First-principles data

Formula	Case	Theory	Remark	Isotropic static electronic polarizability [Å^3]
gaseous ZnCl(OAc)	name: (acetato)chlorozinc	ωB97M-V without VV10//ωB97X-D3(BJ)	not checked against measurements	9.79
gaseous Cu(OAc)2	name: bis(acetato)copper	ωB97M-V without VV10//ωB97X-D3(BJ)	not checked against measurements	12.8
gaseous AlCl2(dmae)	name: dichloro(2-dimethylaminoethoxo)aluminium	ωB97M-V without VV10//ωB97X-D3(BJ)	not checked against measurements	15.8
gaseous ZnH(OiPr)	name: hydrido(isopropoxo)zinc	ωB97M-V without VV10//ωB97X-D3(BJ)	not checked against measurements	10.1
gaseous [LiF]2	name: lithium fluoride dimer	ωB97M-V without VV10//ωB97X-D3(BJ)	not checked against measurements	2.53
gaseous TeO2Br	name: bromodioxotellurium	ωB97M-V without VV10//ωB97X-D3(BJ)	not checked against measurements	11.4
gaseous CHClI	name: chloroiodomethyl radical	ωB97M-V without VV10//ωB97X-D3(BJ)	not checked against measurements	9.25
gaseous Mg(thd)2	name: bis(2,2,6,6-tetramethyl-3,5-heptanedionato)magnesium	ωB97M-V without VV10//ωB97X-D3(BJ)	not checked against measurements	45.3
gaseous Hf(OH)2	name: dihydroxohafnium	ωB97M-V without VV10//ωB97X-D3(BJ)	not checked against measurements	11.9
gaseous AlMe(nBu)	name: butyl(methyl)aluminium	ωB97M-V without VV10//ωB97X-D3(BJ)	not checked against measurements	15.8
gaseous GeMe3(NEtMe)	name: (ethylmethylamino)trimethylgermane	ωB97M-V without VV10//ωB97X-D3(BJ)	not checked against measurements	17.0
gaseous MgF	name: magnesium monofluoride	ωB97M-V without VV10//ωB97X-D3(BJ)	not checked against measurements	7.19